Relaxed structures from a DFT study of Sn on Ga's site at the As core of the perfect 60° dislocation in GaAs (F-43m)

They can include metastable forms and reference structures, such as a clean host or a free molecule. Learned potentials proposed many of the starting structures, and made any amorphous part.

The defect in the dipole's cell (As288Ga287Sn, charge -1), relaxed in r2SCAN:
576
Lattice="18.9511 -19.7375 -0.8986 22.6495 19.7375 0.508 0 0 16.0337" pbc="T T T"
As 24.827 -0.431 -0.225
As 23.019 -3.71 0.013
Ga 18.34 -2.881 0.003
Ga 25.324 -2.869 0.014
Ga 23.185 -6.174 0.138
As 16.105 -3.758 0.092
As 20.621 -16.863 0.202
Ga 22.995 -16.031 0.193
As 23.187 -13.564 0.226
Ga 25.554 -12.771 0.242
As 25.609 -10.278 0.224
Ga 20.931 -9.455 0.216
As 20.878 -6.994 0.161
As 27.959 -6.917 0.204
Ga 16.272 -6.196 0.223
As 30.339 -3.434 0.187
Ga 16.115 -16.034 0.263
As 16.276 -13.58 0.322
Ga 18.581 -12.742 0.259
As 18.626 -10.287 0.262
Ga 27.954 -9.436 0.267
Ga 30.302 -5.988 0.274
Ga 14.071 -9.476 0.383
As 14.013 -7.054 0.389
Ga 11.638 -2.997 0.42
As 11.112 -0.619 0.392
As 11.787 -10.286 0.509
Ga 32.874 -2.738 0.496
Ga 9.476 -6.365 0.618
As 7.163 -7.047 0.722
As 9.471 -3.984 0.743
As 40.415 -0.433 0.66
As 33.5 -0.316 0.736
Ga 35.908 0.446 0.688
As 36.456 2.869 0.835
Ga 5.122 -2.897 0.87
Ga 7.964 0.259 1.038
Ga 1.181 0.44 1.042
Ga 32.138 3.973 1.009
Ga 34.446 7.046 0.959
As 5.596 -0.492 1.054
As 8.512 2.64 1.063
As 29.903 3.114 1.149
As 32.134 6.362 1.06
As 11.354 6.132 1.23
Ga 27.566 7.08 1.243
Ga 29.817 10.284 1.163
Ga 13.689 6.98 1.336
As 13.682 9.49 1.274
As 27.526 9.499 1.258
Ga 25.317 13.574 1.34
Sn 11.268 3.372 1.415
Ga 25.454 3.745 1.415
As 18.415 6.153 1.415
As 25.319 6.19 1.355
Ga 20.718 6.983 1.408
As 20.67 9.443 1.379
Ga 16.02 10.301 1.354
Ga 22.972 10.277 1.353
As 23.017 12.73 1.38
As 16.075 12.783 1.355
Ga 18.43 13.571 1.398
As 25.466 16.018 1.416
As 16.284 2.836 1.493
As 23.222 2.861 1.512
Ga 18.578 3.686 1.506
As 18.621 16.032 1.458
Ga 20.99 16.869 1.466
As 14.455 -0.547 1.569
Ga 16.685 0.383 1.684
Ga 23.626 0.421 1.737
As 21.372 -0.442 1.758
As 28.275 -0.355 1.774
As 19.524 -3.718 2.028
Ga 21.8 -2.883 1.989
As 26.606 -3.654 2.061
Ga 14.937 -2.929 2.078
Ga 28.95 -2.767 2.121
Ga 30.27 0.904 2.063
Ga 19.521 -16.024 2.218
Ga 22.041 -12.738 2.233
As 22.095 -10.272 2.223
Ga 24.427 -9.456 2.219
As 17.425 -7.015 2.227
As 24.392 -6.979 2.158
Ga 19.703 -6.173 2.157
Ga 26.718 -6.134 2.184
As 17.187 -16.883 2.255
As 19.709 -13.566 2.257
Ga 15.182 -12.726 2.341
As 29.12 -10.305 2.296
Ga 17.487 -9.46 2.272
As 31.479 -6.881 2.311
As 15.201 -10.292 2.371
Ga 12.87 -6.256 2.409
As 12.748 -3.843 2.399
Ga 10.641 -9.517 2.536
Ga 33.856 -6.115 2.456
As 34.013 -3.632 2.508
As 10.615 -7.12 2.595
Ga 36.447 -2.86 2.57
As 36.963 -0.429 2.682
Ga 39.342 0.422 2.674
Ga 6.075 -6.207 2.752
As 6.155 -3.779 2.846
Ga 8.459 -3.087 2.788
Ga 32.57 0.732 2.784
Ga 35.46 3.792 2.86
As 35.541 6.214 2.941
As 2.241 -0.419 3.046
As 33.17 3.088 2.981
As 9.04 -0.719 3.057
Ga 4.612 0.425 3.079
As 5.145 2.854 3.108
Ga 7.575 3.594 3.123
As 7.765 6.093 3.144
Ga 30.998 7.119 3.088
As 30.967 9.52 3.145
Ga 28.764 3.909 3.17
As 28.72 6.316 3.23
Ga 10.145 6.909 3.23
As 24.116 9.458 3.349
Ga 12.493 10.329 3.26
Ga 26.397 10.308 3.28
As 26.426 12.742 3.326
As 26.603 2.915 3.425
As 14.903 6.132 3.365
As 21.891 6.162 3.417
Ga 17.223 6.977 3.408
Ga 24.167 7.01 3.364
As 17.191 9.454 3.365
Ga 19.516 10.27 3.385
As 19.573 12.735 3.399
Ga 21.899 13.566 3.396
Ga 24.419 16.885 3.442
Ga 13.234 0.188 3.524
As 12.892 2.64 3.5
As 19.786 2.859 3.539
Ga 15.115 3.652 3.507
Ga 22.054 3.706 3.502
As 22.087 16.023 3.461
As 17.914 -0.449 3.733
Ga 20.171 0.412 3.724
Ga 27.047 0.499 3.728
As 24.827 -0.432 3.784
As 23.019 -3.71 4.022
Ga 18.341 -2.883 4.012
Ga 25.324 -2.869 4.023
Ga 23.184 -6.174 4.147
As 16.104 -3.756 4.1
As 20.615 -16.865 4.218
Ga 22.99 -16.031 4.215
As 23.19 -13.564 4.236
Ga 25.561 -12.777 4.244
As 25.61 -10.282 4.231
Ga 20.931 -9.454 4.225
As 20.877 -6.993 4.169
As 27.959 -6.915 4.214
Ga 16.27 -6.194 4.23
As 30.337 -3.432 4.195
Ga 16.116 -16.032 4.273
As 16.276 -13.578 4.331
Ga 18.581 -12.74 4.269
As 18.626 -10.285 4.271
Ga 27.953 -9.433 4.278
Ga 30.3 -5.987 4.283
Ga 14.07 -9.475 4.39
As 14.012 -7.054 4.394
Ga 11.639 -3.007 4.424
As 11.136 -0.633 4.376
As 11.787 -10.285 4.517
Ga 32.871 -2.734 4.505
Ga 9.475 -6.366 4.627
As 7.163 -7.049 4.732
As 9.468 -3.985 4.749
As 40.409 -0.438 4.672
As 33.502 -0.314 4.745
Ga 35.908 0.449 4.697
As 36.457 2.871 4.844
Ga 5.168 -2.859 4.877
Ga 32.136 3.973 5.016
Ga 34.445 7.047 4.966
As 5.71 -0.446 5.067
Ga 8.146 0.328 5.054
Ga 1.175 0.438 5.057
As 8.834 2.741 5.106
As 32.133 6.361 5.068
As 29.902 3.114 5.156
As 11.331 5.996 5.25
Ga 29.817 10.283 5.172
Ga 11.407 3.439 5.317
Ga 13.665 6.924 5.341
Ga 27.566 7.079 5.252
As 13.663 9.447 5.284
As 27.525 9.498 5.268
Ga 25.333 13.59 5.348
Ga 25.454 3.746 5.424
As 18.424 6.155 5.426
As 25.319 6.191 5.364
Ga 20.723 6.989 5.419
As 20.678 9.449 5.388
Ga 16.007 10.274 5.36
Ga 22.98 10.285 5.362
As 23.03 12.741 5.389
As 16.064 12.762 5.365
Ga 18.422 13.559 5.407
As 25.501 16.04 5.425
As 16.338 2.834 5.538
As 23.222 2.863 5.522
Ga 18.616 3.69 5.544
As 18.614 16.022 5.468
Ga 20.985 16.863 5.476
As 14.493 -0.564 5.616
Ga 16.716 0.384 5.704
Ga 23.626 0.423 5.747
As 21.373 -0.442 5.768
As 28.274 -0.357 5.783
As 19.525 -3.718 6.037
Ga 21.8 -2.882 5.998
As 26.605 -3.655 6.071
Ga 14.949 -2.948 6.103
Ga 28.949 -2.769 6.129
Ga 30.271 0.901 6.063
Ga 19.518 -16.023 6.228
Ga 22.042 -12.735 6.239
As 22.094 -10.27 6.231
Ga 24.427 -9.458 6.225
As 17.423 -7.013 6.235
As 24.392 -6.98 6.166
Ga 19.701 -6.172 6.166
Ga 26.717 -6.134 6.193
As 17.185 -16.882 6.266
As 19.709 -13.565 6.265
Ga 15.18 -12.725 6.349
As 29.122 -10.322 6.297
Ga 17.485 -9.458 6.279
As 31.476 -6.887 6.317
As 15.199 -10.291 6.379
Ga 12.87 -6.26 6.417
As 12.752 -3.849 6.404
Ga 10.642 -9.518 6.545
Ga 33.852 -6.121 6.464
As 34.01 -3.636 6.514
As 10.615 -7.121 6.604
Ga 36.443 -2.862 6.579
As 36.961 -0.431 6.69
Ga 39.338 0.421 6.685
Ga 6.076 -6.204 6.761
Ga 8.461 -3.092 6.795
Ga 32.567 0.732 6.79
As 6.158 -3.774 6.859
Ga 35.456 3.792 6.866
As 35.539 6.214 6.948
As 2.265 -0.417 7.046
As 33.167 3.088 6.988
As 9.047 -0.725 7.094
Ga 4.648 0.433 7.069
As 5.202 2.86 7.097
Ga 7.662 3.609 7.116
Ga 30.999 7.119 7.097
Ga 28.766 3.908 7.179
As 7.766 6.104 7.157
As 28.722 6.315 7.239
Ga 10.147 6.882 7.234
As 30.968 9.52 7.153
Ga 12.489 10.318 7.267
Ga 26.398 10.31 7.288
As 26.428 12.744 7.336
As 12.693 2.702 7.36
As 26.605 2.917 7.433
As 14.889 6.121 7.372
As 21.894 6.162 7.427
Ga 17.216 6.966 7.413
Ga 24.169 7.011 7.374
As 17.184 9.444 7.374
As 24.119 9.459 7.358
Ga 19.512 10.265 7.392
As 19.572 12.731 7.408
Ga 21.9 13.566 7.403
Ga 24.429 16.889 7.445
Ga 13.161 0.234 7.469
Ga 15.013 3.635 7.463
Ga 22.069 3.707 7.522
As 22.093 16.023 7.467
As 19.807 2.854 7.565
Ga 20.181 0.407 7.74
Ga 27.048 0.502 7.736
As 17.923 -0.45 7.753
As 24.828 -0.43 7.792
As 23.02 -3.709 8.029
Ga 18.347 -2.884 8.025
Ga 25.323 -2.866 8.031
As 16.112 -3.763 8.12
As 20.636 -16.862 8.216
Ga 23.022 -16.031 8.207
As 23.19 -13.563 8.242
As 25.609 -10.279 8.239
Ga 20.928 -9.452 8.232
As 20.876 -6.992 8.177
As 27.958 -6.922 8.22
Ga 16.273 -6.2 8.245
Ga 23.184 -6.173 8.154
As 30.335 -3.436 8.203
Ga 16.104 -16.031 8.277
As 16.273 -13.578 8.338
Ga 25.558 -12.772 8.257
Ga 18.578 -12.738 8.274
As 18.623 -10.284 8.277
Ga 27.955 -9.443 8.282
Ga 30.299 -5.991 8.29
Ga 14.071 -9.476 8.399
As 14.013 -7.054 8.404
Ga 11.646 -3.019 8.431
As 11.135 -0.646 8.399
As 11.788 -10.286 8.526
Ga 32.868 -2.739 8.512
Ga 9.476 -6.366 8.636
As 7.164 -7.048 8.74
As 40.419 -0.437 8.675
Ga 35.901 0.446 8.704
As 9.47 -3.984 8.758
As 33.495 -0.317 8.752
Ga 5.166 -2.857 8.889
As 36.448 2.869 8.85
Ga 32.138 3.973 9.025
Ga 34.446 7.046 8.975
As 5.702 -0.442 9.08
Ga 8.131 0.33 9.079
Ga 1.19 0.44 9.056
As 8.818 2.74 9.141
As 32.133 6.361 9.077
As 29.903 3.115 9.167
Ga 29.818 10.284 9.18
Ga 11.364 3.445 9.31
As 11.319 6 9.267
Ga 27.568 7.08 9.261
As 13.66 9.444 9.294
As 27.527 9.499 9.276
Ga 25.462 3.746 9.436
As 18.414 6.151 9.433
As 25.322 6.19 9.373
Ga 13.655 6.921 9.351
Ga 20.718 6.983 9.425
As 20.673 9.444 9.396
Ga 16.003 10.271 9.369
Ga 22.976 10.283 9.37
As 23.027 12.738 9.397
As 16.063 12.76 9.372
Ga 18.422 13.558 9.414
Ga 25.331 13.589 9.356
As 25.499 16.04 9.434
As 16.267 2.834 9.511
As 23.234 2.86 9.536
Ga 18.569 3.685 9.528
As 18.616 16.022 9.474
Ga 20.989 16.864 9.481
As 14.454 -0.542 9.587
Ga 16.685 0.384 9.703
As 21.38 -0.445 9.781
As 28.276 -0.354 9.789
Ga 23.632 0.42 9.758
As 19.528 -3.719 10.049
Ga 21.804 -2.885 10.008
As 26.606 -3.652 10.075
Ga 14.935 -2.93 10.099
Ga 28.95 -2.765 10.138
Ga 30.271 0.904 10.079
Ga 19.508 -16.022 10.216
Ga 22.038 -12.733 10.245
As 22.093 -10.268 10.236
Ga 24.424 -9.454 10.233
As 17.426 -7.018 10.246
As 24.391 -6.978 10.172
Ga 19.704 -6.173 10.176
Ga 26.716 -6.13 10.197
As 17.178 -16.883 10.262
As 19.707 -13.565 10.268
As 29.118 -10.317 10.308
Ga 17.487 -9.462 10.29
As 31.475 -6.886 10.325
Ga 15.181 -12.725 10.358
As 15.2 -10.291 10.389
Ga 12.873 -6.261 10.428
As 12.75 -3.849 10.418
Ga 33.851 -6.12 10.471
As 34.009 -3.636 10.522
Ga 10.643 -9.519 10.553
As 10.617 -7.122 10.611
Ga 36.442 -2.862 10.583
As 36.959 -0.432 10.694
Ga 39.336 0.42 10.683
Ga 6.075 -6.206 10.768
Ga 8.46 -3.093 10.806
Ga 32.569 0.733 10.801
As 6.157 -3.776 10.867
Ga 35.458 3.792 10.876
As 33.169 3.089 10.998
As 35.54 6.214 10.958
As 9.041 -0.726 11.112
As 2.258 -0.418 11.054
Ga 4.637 0.433 11.081
As 5.188 2.86 11.11
Ga 7.643 3.614 11.14
Ga 31 7.119 11.105
Ga 28.768 3.909 11.189
As 7.759 6.108 11.17
As 28.722 6.316 11.248
Ga 10.139 6.89 11.247
As 30.969 9.519 11.162
Ga 12.487 10.32 11.276
Ga 26.397 10.308 11.296
As 26.426 12.743 11.343
As 12.672 2.705 11.356
As 26.609 2.914 11.445
As 14.884 6.121 11.382
As 21.891 6.161 11.434
Ga 17.212 6.965 11.423
Ga 24.168 7.009 11.38
As 17.182 9.443 11.382
As 24.117 9.458 11.366
Ga 19.51 10.264 11.4
As 19.57 12.729 11.415
Ga 21.898 13.564 11.411
Ga 13.152 0.236 11.472
Ga 14.995 3.633 11.472
Ga 22.054 3.705 11.517
As 22.09 16.022 11.474
Ga 24.425 16.887 11.453
As 19.785 2.856 11.551
Ga 20.168 0.408 11.741
Ga 27.051 0.498 11.746
As 17.908 -0.446 11.753
As 24.832 -0.434 11.803
As 23.023 -3.712 12.04
Ga 18.341 -2.881 12.029
Ga 25.327 -2.871 12.04
As 16.105 -3.757 12.116
As 20.596 -16.867 12.209
Ga 22.96 -16.027 12.192
As 23.183 -13.562 12.246
As 25.606 -10.274 12.245
Ga 20.931 -9.455 12.242
As 20.879 -6.995 12.187
As 27.959 -6.907 12.223
Ga 16.272 -6.196 12.248
Ga 23.186 -6.175 12.164
As 30.34 -3.429 12.208
Ga 16.116 -16.032 12.286
As 16.276 -13.579 12.346
Ga 25.551 -12.766 12.268
Ga 18.581 -12.742 12.283
As 18.627 -10.288 12.288
Ga 27.948 -9.422 12.287
Ga 30.3 -5.981 12.297
Ga 14.071 -9.475 12.409
As 14.013 -7.053 12.416
Ga 11.642 -3.016 12.444
As 11.131 -0.643 12.415
As 11.788 -10.285 12.535
Ga 32.871 -2.733 12.521
Ga 9.476 -6.37 12.642
As 7.163 -7.05 12.748
As 40.403 -0.44 12.678
Ga 35.909 0.449 12.711
As 9.469 -3.99 12.766
As 33.504 -0.313 12.76
Ga 5.163 -2.862 12.898
As 36.457 2.872 12.859
Ga 32.139 3.973 13.035
Ga 34.447 7.047 12.984
As 5.695 -0.447 13.087
Ga 8.121 0.331 13.095
Ga 1.166 0.436 13.055
As 32.134 6.362 13.086
As 8.793 2.746 13.16
As 29.905 3.114 13.176
Ga 29.817 10.282 13.188
Ga 11.351 3.457 13.312
As 11.316 6.009 13.278
Ga 27.566 7.078 13.269
As 13.66 9.449 13.302
As 27.525 9.497 13.284
Ga 25.454 3.744 13.44
As 18.416 6.152 13.44
As 25.319 6.189 13.38
Ga 13.656 6.927 13.361
Ga 20.718 6.984 13.433
As 20.674 9.445 13.404
Ga 16.004 10.273 13.378
Ga 22.976 10.282 13.377
As 23.027 12.738 13.405
As 16.062 12.761 13.38
Ga 18.42 13.557 13.422
Ga 25.33 13.588 13.364
As 25.496 16.038 13.441
As 16.279 2.838 13.512
As 23.221 2.86 13.537
Ga 18.577 3.684 13.529
As 18.611 16.021 13.481
Ga 20.981 16.861 13.486
As 14.457 -0.551 13.588
Ga 16.683 0.387 13.711
As 21.372 -0.442 13.784
As 28.278 -0.357 13.801
Ga 23.626 0.42 13.762
Ga 21.8 -2.884 14.014
As 19.524 -3.718 14.054
As 26.608 -3.655 14.087
Ga 14.938 -2.934 14.104
Ga 28.954 -2.769 14.146
Ga 30.273 0.902 14.085
Ga 19.52 -16.025 14.236
As 22.095 -10.272 14.247
Ga 24.426 -9.456 14.243
As 24.393 -6.979 14.184
Ga 19.703 -6.173 14.183
Ga 26.719 -6.134 14.208
As 17.187 -16.883 14.278
As 19.708 -13.567 14.28
Ga 22.04 -12.738 14.255
As 29.116 -10.291 14.303
Ga 17.487 -9.461 14.297
As 17.425 -7.015 14.252
As 31.478 -6.875 14.33
Ga 15.183 -12.727 14.366
As 15.201 -10.292 14.397
Ga 12.87 -6.256 14.438
As 12.748 -3.842 14.43
Ga 33.856 -6.113 14.479
As 34.015 -3.631 14.529
Ga 10.642 -9.518 14.562
As 10.615 -7.12 14.621
Ga 36.447 -2.859 14.594
As 36.963 -0.428 14.705
Ga 39.341 0.421 14.697
Ga 6.072 -6.21 14.775
Ga 8.457 -3.101 14.812
Ga 32.572 0.732 14.807
As 6.151 -3.782 14.877
Ga 35.461 3.791 14.885
As 33.171 3.088 15.007
As 35.541 6.214 14.966
As 9.021 -0.736 15.123
As 2.23 -0.422 15.055
Ga 4.597 0.424 15.07
As 5.104 2.855 15.083
Ga 7.515 3.612 15.104
Ga 30.999 7.119 15.114
Ga 28.765 3.908 15.196
As 7.751 6.105 15.175
Ga 10.131 6.925 15.243
As 30.968 9.52 15.17
As 12.744 2.691 15.296
As 28.721 6.315 15.256
Ga 12.491 10.335 15.283
Ga 26.395 10.306 15.304
As 14.891 6.134 15.391
As 21.89 6.16 15.442
Ga 17.218 6.972 15.43
Ga 24.166 7.008 15.389
As 17.186 9.45 15.392
As 24.115 9.456 15.374
Ga 19.512 10.267 15.408
As 19.57 12.732 15.424
As 26.423 12.74 15.352
Ga 21.896 13.564 15.418
Ga 13.15 0.222 15.468
As 26.603 2.916 15.45
Ga 15.027 3.651 15.476
Ga 22.053 3.704 15.526
As 22.082 16.021 15.481
Ga 24.414 16.882 15.457
As 19.784 2.856 15.56
Ga 20.168 0.409 15.748
As 17.909 -0.447 15.759
Ga 27.048 0.5 15.752
